{"formula": "RbEr2CuS4", "sg": "Cmcm", "xc": "r2SCAN meta-GGA", "bulk modulus [GPa]": 61}
{"formula": "MoTbO4Cl", "sg": "No. 12", "xc": "r2SCAN+rVV10", "bulk modulus [GPa]": 82}
{"formula": "Ga2YS4", "sg": "No. 166", "xc": "r2SCAN+rVV10", "bulk modulus [GPa]": 34}
{"formula": "Zn2Ga2O5", "sg": "R3m", "xc": "r2SCAN meta-GGA", "bulk modulus [GPa]": 184}
{"formula": "FeAsTe", "sg": "No. 14", "xc": "r2SCAN meta-GGA", "bulk modulus [GPa]": 118}
{"formula": "TaCuAg2Te4", "sg": "No. 111", "xc": "r2SCAN meta-GGA", "bulk modulus [GPa]": 24}
{"formula": "AlLu3N2", "sg": "No. 194", "xc": "r2SCAN meta-GGA", "bulk modulus [GPa]": 123}
{"formula": "Hf2Te", "sg": "No. 12", "xc": "r2SCAN meta-GGA", "bulk modulus [GPa]": 85}